The Al_{La}-Zr_{La} complex in hexagonal La2O3 in P-3m1 (in the q = +1 charge state) was studied in DFT (r2SCAN) (remark: such values missed their lab check), where its initial-state O 1s binding-energy shift from the perfect crystal (one atom 0.9 Å from the defect's centre) equals 0.42 eV, its initial-state O 1s binding-energy shift from the perfect crystal (one atom 2.1 Å from the defect's centre) equals -0.10 eV, its initial-state O 1s binding-energy shift from the perfect crystal (mean over 2 atoms 2.6 Å from the defect's centre) equals 0.36 eV, its initial-state O 1s binding-energy shift from the perfect crystal (mean over 2 atoms 2.9 Å from the defect's centre) equals 0.22 eV, its initial-state O 1s binding-energy shift from the perfect crystal (mean over 2 atoms 3.0 Å from the defect's centre) equals 0.41 eV and its initial-state O 1s binding-energy shift from the perfect crystal (one atom 3.8 Å from the defect's centre) equals 0.54 eV.
The Au_{Ga} defect in monoclinic Ga2O3 (-2 charge state, on the gallium site with 6 oxygen neighbors between 1.94 and 2.07 Å) was studied in DFT (r2SCAN) (remark: such values missed their lab check), where its initial-state O 1s binding-energy shift from the perfect crystal (one atom 2.2 Å from the defect's centre, the lower in value of 2 sorts there) equals -1.65 eV, its initial-state O 1s binding-energy shift from the perfect crystal (mean over 2 atoms 2.2 Å from the defect's centre, the higher in value of 2 sorts there) equals -0.62 eV, its initial-state O 1s binding-energy shift from the perfect crystal (one atom 2.4 Å from the defect's centre) equals -1.40 eV, its initial-state O 1s binding-energy shift from the perfect crystal (mean over 2 atoms 2.6 Å from the defect's centre) equals -1.38 eV, its initial-state O 1s binding-energy shift from the perfect crystal (one atom 3.2 Å from the defect's centre) equals -0.49 eV and its initial-state O 1s binding-energy shift from the perfect crystal (one atom 3.3 Å from the defect's centre) equals -0.72 eV.
The N_{O}-Vac_{La} complex in rhombohedral perovskite AlLaO3 (in the q = +2 charge state) was studied in DFT (r2SCAN) (remark: such values missed their lab check), where its initial-state O 1s binding-energy shift from the perfect crystal (one atom 3.3 Å from the defect's centre) equals -0.23 eV, its initial-state O 1s binding-energy shift from the perfect crystal (one atom 3.6 Å from the defect's centre) equals 0.04 eV, its initial-state O 1s binding-energy shift from the perfect crystal (one atom 3.8 Å from the defect's centre, the lower in value of 2 sorts there) equals 0.46 eV, its initial-state O 1s binding-energy shift from the perfect crystal (one atom 3.8 Å from the defect's centre, the higher in value of 2 sorts there) equals 0.53 eV, its initial-state O 1s binding-energy shift from the perfect crystal (one atom 3.9 Å from the defect's centre) equals 0.36 eV and its initial-state O 1s binding-energy shift from the perfect crystal (one atom 4.1 Å from the defect's centre) equals 0.37 eV.
Within DFT (r2SCAN), Ta on Hf's site next to Y on Hf's site in HfZrO4 in Pc (polar orthorhombic phase, Hf and Zr in alternate (001) planes, charge 0) (remark: such values missed their lab check) is found to have an initial-state O 1s binding-energy shift from the perfect crystal (mean over 2 atoms 3.1 Å from the defect's centre) of -0.20 eV, an initial-state O 1s binding-energy shift from the perfect crystal (one atom 3.2 Å from the defect's centre) of 0.25 eV, an initial-state O 1s binding-energy shift from the perfect crystal (one atom 3.7 Å from the defect's centre) of 0.42 eV, an initial-state O 1s binding-energy shift from the perfect crystal (one atom 3.8 Å from the defect's centre) of 0.02 eV, an initial-state O 1s binding-energy shift from the perfect crystal (one atom 3.9 Å from the defect's centre, the lower in value of 2 sorts there) of -0.24 eV and an initial-state O 1s binding-energy shift from the perfect crystal (one atom 3.9 Å from the defect's centre, the higher in value of 2 sorts there) of 0.15 eV.
Within DFT (r2SCAN), the Lu_{Hf}-S_{O} complex in monoclinic HfO2 in P2_1/c (+3 charge state, on the oxygen site with 3 hafnium neighbors between 2.04 and 2.14 Å) (remark: such values missed their lab check) is found to have an initial-state O 1s binding-energy shift from the perfect crystal (one atom 3.2 Å from the defect's centre) of 0.60 eV, an initial-state O 1s binding-energy shift from the perfect crystal (one atom 3.3 Å from the defect's centre) of 0.70 eV, an initial-state O 1s binding-energy shift from the perfect crystal (one atom 3.5 Å from the defect's centre) of 0.50 eV, an initial-state O 1s binding-energy shift from the perfect crystal (one atom 3.6 Å from the defect's centre) of 0.97 eV, an initial-state O 1s binding-energy shift from the perfect crystal (one atom 3.8 Å from the defect's centre) of 0.68 eV and an initial-state O 1s binding-energy shift from the perfect crystal (one atom 3.9 Å from the defect's centre) of 0.38 eV.
Within DFT (r2SCAN), the Ca_{Zr}-Nb_{Zr} complex in m-O2Zr (in the q = -1 charge state) (remark: such values missed their lab check) is found to have an initial-state O 1s binding-energy shift from the perfect crystal (one atom 0.6 Å from the defect's centre) of 0.11 eV, an initial-state O 1s binding-energy shift from the perfect crystal (one atom 2.4 Å from the defect's centre, the lower in value of 2 sorts there) of -0.60 eV, an initial-state O 1s binding-energy shift from the perfect crystal (one atom 2.4 Å from the defect's centre, the higher in value of 2 sorts there) of 0.12 eV, an initial-state O 1s binding-energy shift from the perfect crystal (one atom 2.6 Å from the defect's centre) of -0.65 eV, an initial-state O 1s binding-energy shift from the perfect crystal (one atom 2.9 Å from the defect's centre, the lower in value of 2 sorts there) of -0.07 eV and an initial-state O 1s binding-energy shift from the perfect crystal (one atom 2.9 Å from the defect's centre, the higher in value of 2 sorts there) of 0.43 eV.
Within DFT (r2SCAN), the Ga_{Al}-Hf_{Al} complex in corundum (Al2O3) (in the q = +1 charge state) (remark: such values missed their lab check) is found to have an initial-state O 1s binding-energy shift from the perfect crystal (mean over 3 atoms 1.5 Å from the defect's centre) of 0.73 eV, an initial-state O 1s binding-energy shift from the perfect crystal (mean over 3 atoms 2.8 Å from the defect's centre) of 0.67 eV and an initial-state O 1s binding-energy shift from the perfect crystal (mean over 3 atoms 2.9 Å from the defect's centre) of 0.85 eV.